DFT results

| crystal | space group | theory | V/N [Å3/atom] |
|---|---|---|---|
| SrPbHf₂O₆ | Imm2 | PET-OMAD-S (machine-learned potential) | 13.6 |